Computed values

Formula & Theory & Remark & 0 K dissociation energy [eV] \\
\hline
gas-phase dissociation BF3(OH2)⁺ (in loosely held pieces) → BF3⁺ + H2O & ωB97M-V//ωB97X-D3(BJ) & not checked against measurements; unsure, as CCSD(T) disagrees & 3.42 \\